We ran r²SCAN ΔSCF on r²SCAN+rVV10 geometries on a surface Zn atom (bonded to 4 O, and to O of the adsorbate; 1.2 Å below the adsorbate-free surface's top heavy atom; one of 2 alike) beside intact adsorbed hexafluoroacetylacetone (enol) on hydroxylated (0001) surface of wurtzite ZnO with 5.6 bridging OH groups per nm² (coverage 0.92 per nm²) (remark: its lab check passed, but had no case like this; the slab has an unscreened polarization field; the slab's own field lowers the top's lines by roughly 0.2 eV against the substrate's; its calibration, in a metal, may not carry over; a bond of the surface opens) and found that its BE(Zn 2p3/2) relative to E_vac of the surface prior to adsorption (single-line experimental calibration) is 1024.27 eV.